DFT results

- ZnSiTe3 in R3c: PBE formation enthalpy 0.04 eV per atom
- AgCuNiSn in No. 216: LDA density of states within about 0.2 eV of the Fermi energy 0.393 states/eV per atom, Fermi velocity averaged over the Fermi surface 8.399 10⁵ m/s
- CoAl in P213: PBEsol density of states within about 0.2 eV of the Fermi energy 0.771 states/eV per atom
- V6CoNi6 in R-3m: PBE cell volume per atom 12.0 Å^3/atom
- ordered W$_{0.75}$Mo$_{0.25}$Se$_{2}$ in No. 187, +1% biaxial (0001) strain at constant perpendicular cell length: GFN1-xTB (tight binding) theoretical band gap 0.95 eV
- α-SrSi$_{2}$: PBEsol (remark: without LO-TO splitting) top zone-centre optical mode 420 cm^-1
- ordered Cd$_{0.5}$Zn$_{0.5}$S in No. 156: LDA cell volume per atom 21.4 Å^3/atom
- GeTiO$_{4}$ in No. 186: r2SCAN (remark: without LO-TO splitting) top zone-centre optical mode 1053 cm^-1